{"compound": "vacuum-separated ZrO2 (100) slab containing 6 cation planes and constructed from the non-centrosymmetric orthorhombic structure (space group Pca2_1)", "system": "polar axis c, 1×2 cell, bare, doped with 1 Ti for Zr per 51 Å² cell, dopants in the outermost cation layer", "method": "LDA on r²SCAN+rVV10 geometries", "remark": "the same calculation in r2SCAN+rVV10 missed its lab check; includes the doped film's leaving its phase with the dopants in the middle", "segregation energy from the film's middle (negative if favorable) [eV per Ti]": -0.412}
{"compound": "a free-standing (100) film of 6 cation layers cut from polar orthorhombic (Pca21) HfO2", "system": "polar axis c, 1×2 cell, bare, doped with 1 Ti for Hf per 51 Å² cell, dopants in the outermost cation layer", "method": "LDA on r²SCAN+rVV10 geometries", "remark": "the same calculation in r2SCAN+rVV10 missed its lab check; the doped film is only metastable with the dopants in the middle", "segregation energy from the film's middle (negative if favorable) [eV per Ti]": -1.053}